Simulation summary

At the HSE06 on r2SCAN geometries level, C-site F at the C-core Frank partial dislocation of vacancy character in hexagonal SiC (carborundum) (space group P6<sub>3</sub>mc) (4H polytype, Burgers vector 1/4[0001], line along ⟨11-20⟩, fault plane (0001), lowest core structure found, one defect per 12.3 Å of line) (remark: the same calculation in r2SCAN missed its lab check in Si) shows a segregation energy to the dislocation for charge state +1, sign chosen so that positive means attraction of 4.05 eV and a segregation energy to the dislocation for charge state 0, sign chosen so that positive means attraction of 5.29 eV.